According to r2SCAN, MgSnO2F2 (Pmmm) has a shear modulus of 71 GPa and a modulus of elasticity in tension of 183 GPa.
At the r2SCAN+U level, Rb2FeGeO4 (I-4) shows a shear modulus of 29 GPa and a modulus of elasticity in tension of 74 GPa.
At the r2SCAN level, Ru3IrHgSb9Te3 (R3) shows a shear modulus of 67 GPa and a modulus of elasticity in tension of 164 GPa.
According to r2SCAN, InAlN2 (P-4m2) has a shear modulus of 85 GPa and a modulus of elasticity in tension of 219 GPa.
At the r2SCAN level, BeAl4S7 (Cc) shows a shear modulus of 32 GPa and a modulus of elasticity in tension of 78 GPa.
According to r2SCAN, NbV3Co4Si4 (P-43m) has a shear modulus of 117 GPa and a modulus of elasticity in tension of 295 GPa.
According to r2SCAN+rVV10, SrO2 (strontium oxide) (C2/c) has a shear modulus of 29 GPa and a modulus of elasticity in tension of 77 GPa.
At the r2SCAN+rVV10 level, InGe2P (Pmn21) shows a shear modulus of 43 GPa and a modulus of elasticity in tension of 107 GPa.